DFT results

compound, symmetry, functional, formation energy [eV/atom]
BeMg2SSe2, Imm2, r2SCAN, -1.29